Calculated properties

compound  theory  remark  result
gas-phase reaction GeH4 + N2H4 → GeH3NHNH2 + H2  ωB97X-D3(BJ)  -  ΔS‡(298 K, 1 bar) relative to separated reactants on the singlet surface -129.4 J/(mol K); ZPE correction to the singlet barrier height measured from the isolated reactants -8.6 kJ/mol
gas-phase reaction GeMe3(StBu) → GeMe3(SH) + Me2C=CH2  transition-state theory on r2SCAN-D4//PBE0-D3(BJ)  not checked against measurements  log10 k_uni (s⁻¹) in the high-pressure limit at 200 °C -8.5; log10 k_uni (s⁻¹) in the high-pressure limit at 300 °C -4.6; log10 k_uni (s⁻¹) in the high-pressure limit at 400 °C -1.8